DFT results

diamond-cubic Ge in Fd3̄m, point defect Ru_Ge by DFT (r2SCAN) → QTAIM charge of the Ru atom with the defect in the 0 charge state -0.31 e, QTAIM charge of the Ru atom with the defect in the -1 charge state -0.37 e
ZB InP, point defect Ruᵢ by r2SCAN+rVV10 → QTAIM charge of the Ru atom with the defect in the 0 charge state -0.12 e